Computed values

Calculations on ordered Cs0.5Rb0.5VN2 (F-43m) with DFT (PBEsol) yield a bulk modulus B_0 of 112 GPa.

Calculations on CdGa2GeN4 (I-42m) with MACE-MPA-0+D3(BJ) (machine-learned potential) yield a bulk modulus B_0 of 167 GPa.

With DFT (PBEsol), we obtain for SnSi3C (R3m) a bulk modulus B_0 of 94 GPa.

With DFT (r2SCAN), we obtain for Cs3K3S2Se3Te (R3) a bulk modulus B_0 of 15 GPa.

With PET-OMAD-S (machine-learned potential), we obtain for CuHf4Rh (P4/mmm) a bulk modulus B_0 of 128 GPa.

With HISS+SOC, we obtain for BaMg2O8P2 (R-3) a bulk modulus B_0 of 76 GPa.

With PET-OMAD-S (machine-learned potential), we obtain for Hf3Ti4CN6 (R3m) a bulk modulus B_0 of 254 GPa.

Calculations on Cs2H6NaSc (Fm-3m) with WC yield a bulk modulus B_0 of 20 GPa.